Computed values

- AlGa2InAs2P2 in #6, superlattice, 2/2 stacking: PBEsol density 4.502 g/cm³, mean distance to the nearest neighbour 2.416 Å, lattice constant a 6.930 Å, lattice constant b 4.003 Å, lattice constant c 13.31 Å, β of the conventional cell 100.0 °
- Re4Nb2TiTa in #11, superlattice, 2/2 stacking: r2SCAN volume 16 Å³/atom